DFT results

Co8RhIr in P3m1, #156 by SevenNet-0 (machine-learned potential) => formation energy 0.05 eV/atom
UMn2Ge2 in I4/mmm, #139, +1.2% equibiaxial strain in (001) by HISS (remark: doubtful) => total energy per atom referenced to zero strain 2.033 meV per atom, average in-plane stress (σxx + σyy)/2 (tensile > 0) 1.472 GPa
Ti2Co3NiAl10 in Amm2, #38 by r²SCAN => density of states N(E) averaged over approximately EF ± 0.4 eV 0.416 states/eV per atom
Mn2Co2Pd2GaAl in P-4m2, #115 by HSE03 => theoretical band gap 0.00 eV
Be4Zn2Se5Te in P3m1, #156 by PET-OMat-S (machine-learned potential) => bulk modulus B 62 GPa
Mn3FeZn2Al2 in Fmmm by r²SCAN => net magnetic moment μ 1.42 Bohr magnetons per atom
Hf6CrOsRu4 in Immm, #71 by PET-OMat-S (machine-learned potential) => V/N 17.1 Å^3/atom
Sn4Se3SC4N4F4 in Pm, #6, -0.75% equibiaxial strain in (001) by B3PW91 => theoretical band gap 3.72 eV
BaAl2ZrO6 in P21/c, #14, -2.4% equibiaxial strain in (001) by r²SCAN => harmonic mean of the directional hole effective masses 1.472 m_e, total energy per atom referenced to zero strain 9.809 meV per atom, average in-plane stress (σxx + σyy)/2 (tensile > 0) -4.695 GPa
TiCo5 in Cm, #8 by PBEsol => formation energy -0.07 eV/atom
Ni3Au8 in C2/m, #12 by LDA => theoretical band gap 0.00 eV
YSc2SiC in P4/mmm, #123 by RPA@r2SCAN => formation energy -0.66 eV/atom
BaNiIrSi2 in I-4m2, #119 by PET-OMat-S (machine-learned potential) => V/N 20.3 Å^3/atom
Na2VS2F in C2/m, #12, pressurized to 16 GPa by TM => net magnetic moment μ 0.00 Bohr magnetons per atom
HgMg2Zn2SeTe4 in Cm, #8 by LDA (remark: doubtful: it includes the strain energy of another functional's geometry) => formation energy -0.48 eV/atom
Sc5Pt4Li in P4/mmm, #123, -2.4% biaxial strain in (001), no Poisson relaxation by PBEsol => density of states N(E) averaged over approximately EF ± 0.2 eV 0.771 states/eV per atom, average in-plane stress (σxx + σyy)/2 (tensile > 0) -6.973 GPa
LuLiSSe in C2/m by PET-OMat-S+D3(BJ) (machine-learned potential) (remark: without LO-TO splitting) => highest Γ-point phonon frequency 410 cm^-1
Li8ZrSnO8 in Amm2, #38 by LDA+U => electron effective mass 0.71 m_e
Ni4Cu5In3 in P3m1, #156 by MACE-MPA-0 (machine-learned potential) => lowest optical-branch frequency at the BZ center (negative for an imaginary mode) 43.60 cm^-1
SbGaO3 in P4mm, #99 by MACE-MPA-0+D3(BJ) (machine-learned potential) => formation energy -1.70 eV/atom
Zr2Sn3S6Se4 in P3m1, #156 by rev-vdW-DF2 => V/N 24.0 Å^3/atom
Ni3CuAl2 in P3m1, #156, +2.4% equibiaxial strain in (11-20) by r²SCAN (remark: doubtful) => total energy per atom referenced to zero strain 12.53 meV per atom
Sc9Al3N2 in P-3m1, #164, pressurized to 8 GPa by revTPSS (remark: doubtful: the average over energy may be far from the value at the Fermi level itself, and can even change the other way) => density of states N(E) averaged over approximately EF ± 0.4 eV 0.728 states/eV per atom
La4Zn4SiGe3 in C2, #5 by r²SCAN => bulk modulus B 75 GPa